Simulation summary

crystal & space group & functional & remark & mixing energy relative to ScGa$_3$O$_6$ and AlGa$_3$O$_6$ in the Cm structure [meV per atom] \\
\hline
ScAlGa$_6$O$_{12}$ & No. 1 & SevenNet-0 (machine-learned potential) & doubtful: the cell and its end members may not have kept one structure & 2.827 \\